Q: What does r²SCAN+rVV10 give for hexagonal tungsten molybdenum nitride W₂MoN₃(112̄0) surface (No. 187) (8.5 Å film) (remark: doubtful: it includes the strain energy of another functional's geometry)?
A: The surface energy is 2.28 J m⁻².